O dangling bond (backed by two Hf) with Cl in place of the O near the interface of amorphous HfO2 on monolayer WSe2, within non-crystalline HfO2, 1.1 Å from interface no. 1
functional: r²SCAN+rVV10
remark: one site in one model; shallow levels aren't counted
thermodynamically stable charge state over the entire 1L-WSe2 band gap: 0.00 e